Simulation summary

crystal & symmetry & system & functional & remark & result \\
\hline
Au$_2$Pb$_5$ & R$\bar{3}$m & - & r2SCAN+SOC & - & D(E) averaged from about 0.2 eV below to about 0.2 eV above E$_F$ 0.490 states/eV per atom \\
CoNi5 & C2/m & +2% biaxial strain in the (001) plane, other dimensions held & DFT (PBEsol) & - & D(E) averaged from about 0.2 eV below to about 0.2 eV above E$_F$ 1.372 states/eV per atom; spin polarisation near the Fermi level -76.18 %; largest atomic spin magnetic moment 1.755 μ_B; E(ε) − E(0) 13.09 meV atom⁻¹; mean in-plane stress σ$_∥$ (positive = tensile) 9.909 GPa \\
ordered Sc$_2$Cd$_{0.5}$Zn$_{0.5}$Cu & R$\bar{3}$m & +1.5% biaxial strain in the (0001) plane & r2SCAN+D3(BJ)-ATM & - & D(E) averaged from about 0.2 eV below to about 0.2 eV above E$_F$ 0.716 states/eV per atom; E(ε) − E(0) 4.785 meV atom⁻¹; mean in-plane stress σ$_∥$ (positive = tensile) 2.710 GPa \\
LaMnNP & P4/nmm & - & DFT (PBEsol) & - & D(E) averaged from about 0.2 eV below to about 0.2 eV above E$_F$ 0.476 states/eV per atom; spin polarisation near the Fermi level -26.82 %; VRH shear modulus G 85.48 GPa; Young's modulus (Voigt–Reuss–Hill average) 219.5 GPa; C$_{11}$ 270.2 GPa; C$_{12}$ 129.7 GPa \\
In$_3$Se$_2$ & R$\bar{3}$m & - & DFT-LDA & - & D(E) averaged from about 0.2 eV below to about 0.2 eV above E$_F$ 0.303 states/eV per atom \\
Pd$_2$B & Pnnm & +0.75% biaxial strain in the (001) plane & r2SCAN meta-GGA & - & D(E) averaged from about 0.2 eV below to about 0.2 eV above E$_F$ 0.265 states/eV per atom; E(ε) − E(0) 1.104 meV atom⁻¹; mean in-plane stress σ$_∥$ (positive = tensile) 1.912 GPa \\
ordered In$_{0.75}$Al$_{0.25}$P & R$\bar{3}$m & +3% uniaxial strain along [0001], other dimensions held & HSE06 hybrid DFT & doubtful & D(E) averaged from about 0.2 eV below to about 0.2 eV above E$_F$ 0.332 states/eV per atom \\
AlIn$_2$N$_2$P & P3m1 & +1.12% shear strain between [11-20] and [1-100] & HSE06 hybrid DFT & - & D(E) averaged from about 0.2 eV below to about 0.2 eV above E$_F$ 0.061 states/eV per atom \\